Calculated properties

Q: What does ωB97M-V/SMD//B3LYP-D4 with no outer waters give for aqueous [Hf(H2NSO3)(OH)3(H2O)2] (distorted octahedral, singlet, ligand bound by 1 sulfuryl O; ligand, in any protonation state: sulfamate)?
A: The Wiberg bond order from Hf to the ligand's sulfuryl O is 0.40, the minimum Hf–OH Wiberg bond order is 0.85, the highest Wiberg bond index (WBI) between Hf and a hydroxide ligand is 0.88, the smallest WBI between Hf and a coordinated water molecule is 0.31 and the maximum Hf–OH₂ Wiberg bond index is 0.32.